DFT results

| Compound | Symmetry | Theory | Minimum first-shell distance around Pd [Å] | Longest Pd bond length in the first coordination shell [Å] |
|---|---|---|---|---|
| Pd₈Sn₃Pb | No. 6 | r2SCAN meta-GGA | 2.659 | 3.293 |